clean (111) surface of aluminum, surface Al atom (bonded to 9 Al, and to Si of the adsorbate; 0.3 Å above the adsorbate-free surface's top heavy atom) beside intact adsorbed SiH2I2, surface coverage 0.91 nm⁻²; RPBE ΔSCF on r²SCAN+rVV10 geometries (remark: its lab check passed, but had no case like this); Al 2p3/2 binding energy (referenced to the Fermi level, calibrated to one measured line): 72.65 eV; Al 2p3/2 CLS relative to the substrate component: 0.00 eV
clean AlN(101̄0) surface, surface Al atom (bonded to 3 N, and to O of the adsorbate; level with the adsorbate-free surface's top heavy atom; Al-N 1.87 to 1.90 Å, Al-adsorbate O 1.88 Å; one of 3 alike) beside intact adsorbed Mo(CO)6, surface coverage 1.08 nm⁻²; HSE06 ΔSCF on r²SCAN+rVV10 geometries (remark: its lab check passed, but had no case like this; its calibration, in a metal, may not carry over; a bond of the surface opens); Al 2p3/2 core-level binding energy (CLBE, from the surface's pre-adsorption vacuum level, aligned to one measured peak): 78.78 eV